Computed values

With r2SCAN+rVV10, we obtain for a surface Hf atom (bonded to 5 O, and to F of the adsorbate; 1.4 Å below the adsorbate-free surface's top heavy atom) beside intact adsorbed CHF3 on clean m-HfO2(001) (θ = 0.95 nm⁻²) (remark: the surface is metastable, as it has a lower form; a bond of the surface opens) a length of the shortest hafnium–oxygen bond of 1.96 angstrom, a largest bonded Hf–O distance of 2.25 angstrom and an interatomic distance of the Hf-F bond (substrate to adsorbate) of 2.35 angstrom.